DFT results

DFT (r2SCAN) gives ZnO (P63mc) with Lu on 2.78% of the Zn sites (1.2×10²¹ cm⁻³) (periodic array of neutral dopants, at the undoped r2SCAN lattice, no spin-orbit coupling) (remark: not checked against measurements) a number of free electrons per dopant of 1.
a mean-field microkinetic model on r2SCAN+rVV10//rev-vdW-DF2 (worse than guessing on published processes) predicts that plasma-free ALD of Ru metal on Ru(0001) by successive pulses of Ru(PF3)5, O2 and H2 (doses: 10 Pa for 2 s then 100 Pa for 10 s then 100 Pa for 10 s, with 5 s purges) (remark: this model missed its lab check; no growth of Ru, with solid RuO2 favoured; that may be false, as this functional puts deposition too far uphill) has a net Ru growth per cycle (100 °C) of 0.00 atoms/nm².
r2SCAN molecular dynamics gives the recoil ejection of CH3 from the surface of Si(111), with one CH3 on each top Si atom (single trajectory, recoil energy 3.687 eV, whole CH3 group kicked along the outward surface normal, 1 C–Si bond to the surface, group's C atom 0.40 Å below the topmost atom, 1.15 nm² cell, 0 K) a rise of the CH3 (at 8.21 fs) of 0.530 Å, a rise of the CH3 (at 18.71 fs) of 1.05 Å, a rise of the CH3 (at 32.21 fs) of 1.52 Å, a rise of the CH3 (at 51.71 fs) of 2.02 Å and a rise of the CH3 (at 77.21 fs) of 2.51 Å.
r2SCAN-D4//ωB97X-D3(BJ) predicts that the gas-phase dissociative electron attachment e⁻ + GeMe2F2 → GeMe2F + F⁻ (remark: not checked against measurements) has a thermochemical threshold energy at 0 K of 2.36 eV.
r2SCAN+rVV10 predicts that the (100) surface of ferroelectric orthorhombic Hf0.5Zr0.5O2 (Pca2_1) (polar axis c, with water at a chemical potential of -1.5 eV from a free molecule's energy at 0 K, lowest termination found) (remark: not checked against measurements) has a water coverage of 3.9 H2O per nm².
B3LYP-D4/C-PCM predicts that the aqueous cleavage of the Si-O bond of Si(OH)3-OSi(OH)3 (a cluster model of SiO2) by water (helped by acetic acid) (microsolvated by 3 extra waters, 1 mol/L etchant, associative route) (remark: this method missed its lab check) has a Gibbs energy rise at 25 °C (between the two points that set ωB97M-V's barrier) of 75.2 kJ/mol.
DFT (r2SCAN) gives Mo (Im-3m) (under uniaxial strain perpendicular to (100), in-plane lattice parameters fixed) (remark: past the first instability in r2SCAN) an in-plane normal stress (along [010], at the highest stress, positive in tension) of 29.9 GPa, an in-plane normal stress (perpendicular to [010] in the plane, at the highest stress, positive in tension) of 29.9 GPa, a shortest Mo-Mo distance (among the unstrained crystal's neighbours, at the highest stress) of 3 Å and a longest Mo-Mo distance (among the unstrained crystal's neighbours, at the highest stress) of 4.00 Å.
r2SCAN+rVV10 gives MeNH2 adsorbed on amorphous HfO2 with 6.7 OH per nm² (molecular adsorbate, areal density 0.84 nm⁻²) (remark: one small patch, and a learned potential made the glass) a shortest bond from adsorbate N to surface Hf of 2.42 Å, a largest change in C-N bond length on adsorption of 0.009 Å, a largest change in C-H bond length on adsorption of -0.009 Å and a largest change in N-H bond length on adsorption of 0.006 Å.
ωB97M-V//ωB97X-D3(BJ) gives the gas-phase dissociative electron attachment e⁻ + n-C3F7 → C2F4 + CF3⁻ (parent molecule: heptafluoropropyl radical) (remark: not checked against measurements) a thermochemical threshold energy at 0 K of -0.04 eV.
transition-state theory on RPBE with r2SCAN+rVV10's prefactor gives an isolated Ir adatom at an Ti-alloyed A-type step edge on Ir(111) (Ti in alternate edge sites) (remark: the same calculation in r2SCAN+rVV10 missed its lab check on barriers; the added element's arrangement is assumed) a rate per path of hopping along the step's foot (25 °C) of 4.9e-10 s⁻¹, a rate per path of hopping along the step's foot (100 °C) of 1.3e-05 s⁻¹, a rate per path of hopping along the step's foot (250 °C) of 1.4 s⁻¹ and a rate per path of hopping along the step's foot (400 °C) of 880 s⁻¹.
PBEsol ΔSCF on r2SCAN+rVV10 geometries gives a Mo atom (in F5Mo; bonded to 5 F, and to 2 W of the surface) of the adsorbed product of the step MoF6 → MoF5* + F* on bare W(110) slab (areal coverage of 0.88 per square nanometer) (remark: its lab check passed, but had no case like this; its calibration, in a metal, may not carry over; the product may have lower forms; about the mean of a spin-split line; less sure for a transition metal in a compound) a core-level Mo 3d5/2 binding energy (from the Fermi level, calibrated to one measured line) of 228.81 eV.
PBE0-D3(BJ)//ωB97X-D3(BJ) predicts that gaseous ZnEt2(NHMe2) (name: (dimethylamine)diethylzinc) (remark: not checked against measurements; the ion is at best metastable; a dipole-bound anion wouldn't show in this basis) has an adiabatic electron affinity (the anion is in loosely held pieces) of -0.59 eV.
DFT (r2SCAN) gives a Ga atom (bonded to 4 O; 3.09 Å from the defect) at an O vacancy holding one H (charge -1; as H on metal; the missing O was bonded to 2 In, 1 Ga and 1 Zn; nearest metals Zn at 1.6 Å, In at 2.0 Å, In at 2.7 Å, Ga at 3.3 Å and Zn at 3.4 Å) in low-density amorphous InGaZnO4 (5.53 g/cm³) (remark: such values missed their lab check; a learned potential made the glass; metals trap two of the electrons, and in HSE06 such forms are almost never as stable as charge +1; includes a lasting rearrangement of the glass) a quadrupole coupling C_Q of ⁷¹Ga of 18.2 MHz and a field-gradient asymmetry η of 0.64.
transition-state theory on rev-vdW-DF2//r2SCAN+rVV10 predicts that CF3C2H4SH adsorbed on methylated amorphous SiO2 (a model of SiOCH), with 2.8 Si-CH3 and 1.4 OH per nm² (1.45 nm² cell, gas at 10 Pa) (remark: not checked against measurements; one patch of a glass that a learned potential made; the slab may have a lower form) has a log10 of the equilibrium fractional coverage by the intact molecule, ignoring reactions (250 °C) of -7.8.
ωB97M-V/C-PCM//B3LYP-D4 with no outer waters gives C2H3N3 binding to [Ru(H2O)6]³⁺ in water (giving [Ru(C2H3N3)(H2O)5]³⁺ + H2O) (ligand, in any protonation state: 1,2,4-triazole) (remark: the same calculation in ωB97M-V/SMD missed its lab check) a log10 of the binding constant at 25 °C of 13.9.
r2SCAN on PBEsol geometries predicts that CoSi with an amorphous structure (formed by rapid cooling of the melt) (remark: a learned potential made the glass) has a density of states at the Fermi level of 0.51 states/(eV atom) and an energy above the P213 crystal of 0.274 eV/atom.
r2SCAN+rVV10 predicts that the reaction Si-H + H2O → Si-OH + H2 of one molecule with one Si-H bond in hydrogenated amorphous silicon carbonitride (SiCN:H) with 21% H (modelled as Si46N32C26H28) (at one 1.49 Å bond picked as typical, with the attacked Si bonded to 1 H, 1 N and 2 C, and the leaving H to 1 Si, with the molecule beside it, before it reacts) (remark: the glass is a bond-switching model; other bonds change too) has a distance from the attacked Si to the leaving H of 1.56 Å, a distance from the attacked Si to the molecule's O of 3.59 Å, a distance from the molecule's O to the transferred H of 0.98 Å and a distance from the leaving H to the transferred H of 2.81 Å.
B2GP-PLYP-D3(BJ)//ωB97X-D3(BJ) gives the gas-phase dissociative ionization e⁻ + TiCp(NMe2) → TiCp + NMe2⁺ + 2 e⁻ (remark: not checked against measurements; a ground state's spin is unsure; the ion is taken intact, though it has a lower isomer) a thermochemical threshold energy at 0 K of 12.51 eV.
r2SCAN+rVV10 predicts that a freestanding anatase (I41/amd) TiO2 (100) slab with 6 cation layers (uncovered surfaces) (remark: not checked against measurements) has a surface energy (mean of both faces) of 0.9 J/m² and a magnitude of the difference between its faces' vacuum levels of 0.00 eV.
rev-vdW-DF2//r2SCAN+rVV10 gives the etch step *RhBr + *Br → RhBr2(g) (the Rh is an adatom, and takes Br from the terrace) on (111) surface of rhodium carrying 4.0 Br per nm² on the terrace (0.99 nm² slab cell) (remark: not checked against measurements; a higher saddle may lie on the way; another form of the site takes a further ligand with no barrier; its electronic state is in doubt; r2SCAN+rVV10's magnetism here may be an artefact; the open-shell product is less sure) an overall barrier (largest rise from any state to a later one, desorption included) of 4.44 eV.
transition-state theory with Eckart tunneling on ωB97M-V//ωB97X-D3(BJ) gives the gas-phase conversion of IrCl3 to Ir(SiH3)Cl2 via silylation by SiH4 with release of HCl (remark: not checked against measurements; in ωB97M-V at 300 °C it's limited by collisions, so only an upper bound; overstated, as the saddle lies below the reactants; strong spin-orbit coupling is left out) a log10 of the reaction probability per collision (100 °C, high-pressure limit) of 0.0, a log10 of the reaction probability per collision (200 °C, high-pressure limit) of 0.0, a log10 of the reaction probability per collision (300 °C, high-pressure limit) of -0.2 and a log10 of the reaction probability per collision (400 °C, high-pressure limit) of -0.5.
HSE06 on r2SCAN geometries gives an H atom (neighbours Zn at 1.64 Å (which has 3 O), Zn at 1.69 Å (3 O); nearest O at 2.43 and 2.52 Å) at interstitial H (charge -1; as H on metal; nearest metals Zn at 1.6 Å, Zn at 1.7 Å, Ga at 2.3 Å, Zn at 2.9 Å and Zn at 3.0 Å) in a-In–Ga–Zn–O with cation ratio In:Ga:Zn = 1:3:6 (remark: such values missed their lab check, which had only other elements; a learned potential made the glass; usually not the lowest form at this charge) a quadrupole coupling C_Q of ²H of 0.053 MHz and a field-gradient asymmetry η of 0.88.
hybrid DFT (HSE06) gives a silver substitutional on zirconium in monoclinic ZrO2 (P2_1/c) a distance from the Ag atom to its nearest neighbour, O (charge -2) of 2.07 Å, a displacement of the Ag atom from the lattice site (charge -2) of 0.52 Å, a distance from the Ag atom to its nearest neighbour, O (charge -3) of 2.26 Å and a displacement of the Ag atom from the lattice site (charge -3) of 0.11 Å.
r2SCAN+rVV10 gives O2 on mono-Cl-terminated Ge(100)-(2×1), both dimer atoms carrying one Cl each (molecular adsorbate, areal density 0.78 nm⁻²) (remark: distant slab atoms move, so it may depend on the cell's size; at best metastable, as a reacted form is lower in r2SCAN+rVV10; a bond of the surface opens) a deformation energy of the surface of 1.47 eV, a deformation energy of the adsorbate of 2.17 eV, an interaction energy of the deformed adsorbate and surface of -3.96 eV, a nonlocal dispersion term of the adsorption energy of -0.23 eV, a zero-point energy change on adsorption of 0.04 eV and a highest harmonic wavenumber of the adsorbate of 850 cm-1.